Calculated properties

With rev-vdW-DF2, we obtain for AlMeCl2 adsorbed on bare NiAl(110) (coverage 1.08 per nm², intact) (remark: the same calculation in r2SCAN+rVV10 missed its lab check; counts from the monomer, though the vapour can be largely dimers) an E$_{ads}$ (negative for stable adsorption) of -1.54 eV.

Calculations on atomic chlorine on the bare GaSb(110) surface (surface coverage 0.63 /nm²) with rev-vdW-DF2//r²SCAN+rVV10 (remark: the same calculation in r2SCAN+rVV10 missed its lab check; a self-trapped state could be lower; the gap nearly closes, so it's sensitive to the cell and method) yield an E$_{ads}$ (negative for stable adsorption) of -3.04 eV and a binding energy relative to ½ Cl$_2$ (negative = more stable than ½ Cl$_2$) of -1.62 eV.

Calculations on NiCp2 adsorbed on bare Ru(0001) (not dissociated, surface concentration 0.99E14 cm-2) with rev-vdW-DF2 (remark: the same calculation in r2SCAN+rVV10 missed its lab check; partly dissociated, with a bond stretched by over 18%) yield an E$_{ads}$ (negative for stable adsorption) of -3.85 eV.

Calculations on SiMe3Cl adsorbed on fluorinated monoclinic ZrO2(-111), with 18.0 F per nm² (not dissociated, surface concentration 0.75E14 cm-2) with RPBE-D3//r²SCAN+rVV10 (remark: not checked against measurements; the surface is metastable, as it has a lower form; a bond of the surface opens) yield an E$_{ads}$ (negative for stable adsorption) of -0.44 eV.

Calculations on MeOH adsorbed on β-Si3N4(0001) with 6.0 F and 6.0 NH per nm² (not dissociated, surface concentration 0.67E14 cm-2) with HSE06-D3//r²SCAN+rVV10 (remark: not checked against measurements) yield an E$_{ads}$ (negative for stable adsorption) of -0.48 eV.

With ωB97M-V//r²SCAN+rVV10, we obtain for MoO$_2$Cl$_2$ on the (101) face of fluorinated anatase TiO$_2$ with 5.2 terminal F and 5.2 bridging F per nm² (not dissociated, surface concentration 0.86E14 cm-2) (remark: not checked against measurements; at best metastable, as a reacted form is lower in r2SCAN+rVV10) an E$_{ads}$ (negative for stable adsorption) of -0.44 eV.

With vdW-DF2, we obtain for SiMe3(NMe2) adsorbed on bare RuAl(110) (coverage 1.00 per nm², intact) (remark: the same calculation in r2SCAN+rVV10 missed its lab check) an E$_{ads}$ (negative for stable adsorption) of -0.68 eV.

Calculations on SiH$_4$ adsorbed on the amorphous SiO$_2$ surface carrying 4.1 OH per square nanometre (not dissociated, surface concentration 0.69E14 cm-2) with HSE06-D3//r²SCAN+rVV10 (remark: the same calculation in r2SCAN+rVV10 missed its lab check; one small patch, and a learned potential made the glass; the surface is metastable, as it has a lower form) yield an E$_{ads}$ (negative for stable adsorption) of -0.41 eV.

Calculations on H2O adsorbed on hydroxylated monoclinic HfO2(-111), with 2.3 terminal OH, 2.3 bridging OH and 2.3 H2O per nm² (not dissociated, surface concentration 0.76E14 cm-2) with r²SCAN+rVV10 (remark: not checked against measurements) yield an E$_{ads}$ (negative for stable adsorption) of -1.10 eV.

Calculations on IrCp(CO)2 adsorbed on Ir(211) with optB88-vdW//rev-vdW-DF2 (remark: the same calculation in rev-vdW-DF2 missed its lab check; a pose with a barely broken bond is lower; some starts fell apart, so it may be short-lived) yield an adsorption energy (negative values indicate binding) of -4.72 eV and a formation energy ΔE$_f$ with respect to solid iridium and gaseous CH$_4$, H$_2$O and H$_2$ of 5.40 eV.

Calculations on benzene adsorbed on bare cubic TaN(100), distorted (coverage 0.65 per nm², intact) with r²SCAN+rVV10 (remark: this method missed its lab check; the thin slab distorts; the surface is metastable, as it has a lower form) yield an E$_{ads}$ (negative for stable adsorption) of -1.95 eV.

Calculations on CH3I adsorbed on Mo(321) with r²SCAN+rVV10//rev-vdW-DF2 (remark: the same calculation in rev-vdW-DF2 missed its lab check) yield an adsorption energy (negative values indicate binding) of -1.46 eV and a formation energy relative to CH$_4$(g), HI(g) and H$_2$(g) of -0.73 eV.

With rev-vdW-DF2//r²SCAN+rVV10, we obtain for HfCp(NMe2)3 adsorbed on a free monolayer of h-BN (not dissociated, surface concentration 0.74E14 cm-2) (remark: not checked against measurements) an E$_{ads}$ (negative for stable adsorption) of -0.61 eV.

With rev-vdW-DF2//r²SCAN+rVV10, we obtain for SiMe3Cl adsorbed on a free monolayer of WS2 (not dissociated, surface concentration 0.72E14 cm-2) (remark: not checked against measurements) an E$_{ads}$ (negative for stable adsorption) of -0.36 eV.

With vdW-DF2, we obtain for benzene adsorbed on bare W(110) (coverage 0.88 per nm², intact) (remark: the same calculation in r2SCAN+rVV10 missed its lab check) an E$_{ads}$ (negative for stable adsorption) of -0.73 eV.

Calculations on HCl on clean Ge(111)-(2×2) with adatoms and rest atoms (not dissociated, surface concentration 0.60E14 cm-2) with HSE06-D3//r²SCAN+rVV10 (remark: the same calculation in r2SCAN+rVV10 missed its lab check) yield an E$_{ads}$ (negative for stable adsorption) of -0.35 eV.

With RPA+rSE@PBEsol//r²SCAN+rVV10, we obtain for CO adsorbed on hydroxylated α-Al2O3(0001), with 15.3 bridging OH per nm² (coverage 0.73 per nm², intact) (remark: not checked against measurements; probably bound too strongly, as single excitations are large) an E$_{ads}$ (negative for stable adsorption) of -0.20 eV.

With rev-vdW-DF2, we obtain for H$_2$O on unpassivated, bare Re(0001) (not dissociated, surface concentration 0.95E14 cm-2) (remark: the same calculation in r2SCAN+rVV10 missed its lab check) an E$_{ads}$ (negative for stable adsorption) of -0.58 eV.

Calculations on CH$_2$CCHCCH(ads) on PtSi(011) (b < a < c setting) with outermost Si layer with rev-vdW-DF2 (remark: this method missed its lab check) yield an adsorption energy (negative values indicate binding) of -3.32 eV and an E$_f$ (vs. CH$_4$(g), H$_2$(g)) of 6.05 eV.

Calculations on CF$_2$ on the Si(100)-(2×1):F surface, one F on every dimer atom (not dissociated, surface concentration 0.85E14 cm-2) with HSE06-D3//r²SCAN+rVV10 (remark: not checked against measurements; at best metastable, as a reacted form is lower in r2SCAN+rVV10) yield an E$_{ads}$ (negative for stable adsorption) of -0.28 eV.

With vdW-DF2, we obtain for SiMe3Cl adsorbed on bare CoSi2(111), ending in a Si-Co-Si trilayer (not dissociated, surface concentration 0.91E14 cm-2) (remark: not checked against measurements) an E$_{ads}$ (negative for stable adsorption) of -0.39 eV.

Calculations on pyridine adsorbed on bare GaN(10-10) (coverage 1.01 per nm², intact) with RPBE-D3//r²SCAN+rVV10 (remark: not checked against measurements) yield an E$_{ads}$ (negative for stable adsorption) of -1.44 eV.

Calculations on SiMe3Cl adsorbed on bare bixbyite In2O3(111) (not dissociated, surface concentration 0.56E14 cm-2) with ωB97M-V//r²SCAN+rVV10 (remark: not checked against measurements; at best metastable, as a reacted form is lower in r2SCAN+rVV10) yield an E$_{ads}$ (negative for stable adsorption) of -1.04 eV.

With rev-vdW-DF2, we obtain for Al(CH$_3$)$_2$Br/Al$_3$Ta(110) (Al-terminated) (remark: this method missed its lab check) an adsorption energy (negative values indicate binding) of -1.56 eV and a formation energy ΔE$_f$ with respect to solid aluminum and gaseous HBr, CH$_4$ and H$_2$ of -1.40 eV.